DFT results

CuAu-I GaAlAs<sub>2</sub>, Rh-for-Al substitution, an ordered alloy
functional: DFT (r2SCAN)
net atomic charge of Rh from Bader analysis, defect charge state +2: -0.04 e
net atomic charge of Rh from Bader analysis, defect charge state +1: -0.04 e
net atomic charge of Rh from Bader analysis, defect charge state -1: -0.01 e
net atomic charge of Rh from Bader analysis, defect charge state -2: -0.14 e

rutile GeO<sub>2</sub>, Rh-for-Ge substitution
functional: DFT (r2SCAN)
net atomic charge of Rh from Bader analysis, defect charge state +1: 1.90 e
net atomic charge of Rh from Bader analysis, defect charge state 0: 1.74 e
net atomic charge of Rh from Bader analysis, defect charge state -1: 1.48 e